Simulation summary

We ran PBEsol ΔSCF on r2SCAN geometries on a pair made of a substitutional Sc impurity at the Hf site and a substitutional Sr impurity at the Hf site (Sc_Hf–Sr_Hf) in HfZrO₄ (Pc, #7) (polar orthorhombic phase, Hf and Zr in alternate (001) planes, charge -1, atom: Sc with 8 O at 2.00 to 2.71 Å, part of the defect) (remark: such values missed their lab check, which had only other elements) and found that its Sc 2p binding energy minus that of scandium substituting for hafnium in charge state -1 is -0.03 eV.
We ran HSE06 ΔSCF on r2SCAN geometries on a pair made of a substitutional Sc impurity at the Ga site and a vacant Ga site (Sc_Ga–Vac_Ga) in wurtzite GaN (charge -3, atom: Sc with 4 N at 1.93 to 2.18 Å, part of the defect) (remark: such values missed their lab check, which had only other elements) and found that its Sc 2p binding energy minus that of scandium substituting for gallium in charge state 0 is -1.64 eV.